According to r2SCAN, an O atom (neighbours Zn at 2.02 Å (which has 5 O), Zn at 2.05 Å (5 O), In at 2.20 Å (6 O), In at 2.26 Å (5 O)) in amorphous In-Zn-O with In:Zn = 1:5 (defect-free, quenched sample 2) (remark: not checked against measurements; a learned potential made the glass) has an initial-state O 1s core-level binding energy shift relative to the O average in the defect-free film of -0.13 eV.